amorphous SiO2 with 4.1 OH per nm², etch step (*O)SiF3 + NH3(g) → *OH + SiF3(NH2)(g) (NH3 breaking the last Si-O back bond; once the site has reacted with 2 HF), at the Si that starts bonded to F at 1.56, F at 1.57, F at 1.57 and O at 1.60 Å, whose 1.60 Å bond breaks, 1.45 nm² cell
functional: HSE06-D3(BJ)//r2SCAN+rVV10
remark: r2SCAN+rVV10 missed its lab check on barriers; a higher saddle may lie on the way; one patch of a glass that a learned potential made; one site of one small amorphous model; the surface is metastable, as it has a lower form
activation energy from the adsorbed state: 1.70 eV
transition-state energy relative to the separated reactants: 0.78 eV
Ea,rev (from adsorbed products): 0.80 eV

Si(111) with one H on each top Si atom, etch step (*Si)SiH2F → *SiF + SiH2(g) (SiH2 leaving), 1.15 nm^2 surface supercell
functional: HSE06-D3(BJ)//r2SCAN+rVV10
remark: r2SCAN+rVV10 missed its lab check on barriers; the products lie above the transition state; the saddle covers only part of the step
kinetic barrier: 2.59 eV